Computed values

GaAl$_2$Ge (space group R3m) was studied in HISS, where its density of states within about 0.2 eV of the Fermi energy equals 0.211 states/eV per atom and its mean Fermi velocity ⟨v$_F$⟩ equals 12.51 10⁵ m/s.
Within optB86b-vdW, In$_2$Al$_2$PSb$_3$ (space group R3m) is found to have a density of states within about 0.2 eV of the Fermi energy of 0.050 states/eV per atom.
Sc$_2$Si (space group P$\bar{6}$2m) (on the lattice of Ti2Si) was studied in optB88-vdW, where its density of states within about 0.2 eV of the Fermi energy equals 1.142 states/eV per atom.
Within r2SCAN meta-GGA, Ir$_5$Ni (space group P4/mmm) (+2% biaxial strain in the (110) plane) is found to have a density of states within about 0.2 eV of the Fermi energy of 1.024 states/eV per atom and an average in-plane stress (tensile positive) of 10.86 GPa.